[r2SCAN+rVV10] Rb2ZnSnBr6 (No. 148): hole mass (in the ab plane) = 0.67 m_e, hole mass (along c) = 0.70 m_e
[r²SCAN] AcAl2 (No. 191): states at the Fermi level per eV per atom of its element (Ac 6d) = 0.96, states at the Fermi level per eV per atom of its element (Ac 5f) = 0.071, states at the Fermi level per eV per atom of its element (Al 3p) = 0.25
[r2SCAN+rVV10] potassium thioarsenate (No. 62): bulk over shear modulus = 1.81, longitudinal sound speed = 3.85 km/s, transverse sound speed = 2.17 km/s, mean sound speed = 2.42 km/s, Debye temperature = 238 K, minimum lattice thermal conductivity = 0.50 W/(m K)
[r2SCAN+U+rVV10] Rb2CrBr2Cl2 (No. 64): electron mass (along c) = 1.7 m_e, electron mass (along b) = 2.7 m_e, electron mass (along a) = 5.2 m_e
[r²SCAN] BaNb2O3(PO4)2 (No. 167): bulk over shear modulus = 1.01, longitudinal sound speed = 5.07 km/s, transverse sound speed = 3.31 km/s, mean sound speed = 3.63 km/s, Debye temperature = 451 K, minimum lattice thermal conductivity = 1.1 W/(m K)
[r2SCAN+rVV10] NaPb2YBr8 (No. 10): nearest neighbours (Y–Br) = 2.80 Å, nearest neighbours (Pb–Br) = 2.92 Å, nearest neighbours (Na–Br) = 2.94 Å
[r2SCAN+rVV10] Ba2Pd2Al (R-3m): unscreened plasma energy of free electrons = 3.64 eV, least unscreened plasma energy over polarisations = 1.86 eV, lowest plasmon = 6.79 eV, plasmonic quality −ε1/ε2 at 633 nm = 0.46, sunlight absorbed by an opaque piece = 44 %, daylight through a 10 nm film = 49 %
[r²SCAN] Mg3Ag2Al (P4/mmm): reflectance (450 nm) = 83 %, reflectance (550 nm) = 85 %, reflectance (633 nm) = 85 %, reflectance (650 nm) = 84 %
[r²SCAN] MgAg6Ga4 (No. 187): resistivity times mean free path along worst axis = 12.6 ×10⁻¹⁶ Ω m²
[r²SCAN] Ta3V8Pt (R3m): mean interband ε2 from 800 to 2500 nm = 51
[r²SCAN] MoPd4 (No. 87): mean Bader basin volume (Mo) = 13.4 Å³, mean Bader basin volume (Pd) = 15.2 Å³
[r²SCAN] lanthanum heptatantalate (No. 188): bulk over shear modulus = 5.56, longitudinal sound speed = 5.45 km/s, transverse sound speed = 2.08 km/s, mean sound speed = 2.35 km/s, Debye temperature = 302 K, minimum lattice thermal conductivity = 0.99 W/(m K)